Computed values

When hydrogen at an interstitial site (Hᵢ) in periclase (magnesium monoxide) (defect charge -1, concentration 1e20 cm⁻³, carrier-phonon scattering not included) is calculated with PBEsol (partly with r²SCAN force constants) + T-matrix and Boltzmann transport (remark: the same calculation in r2SCAN missed its lab check on dopants that give free carriers; the defect's scattering is probably a little low), the mean defect-induced phonon scattering rate at 2 THz is 8.0 ns⁻¹, the mean defect-induced phonon scattering rate at 3 THz is 48 ns⁻¹, the mean defect-induced phonon scattering rate at 4 THz is 130 ns⁻¹, the mean defect-induced phonon scattering rate at 6 THz is 290 ns⁻¹, the mean defect-induced phonon scattering rate at 8 THz is 130 ns⁻¹ and the mean defect-induced phonon scattering rate at 12 THz is 150 ns⁻¹.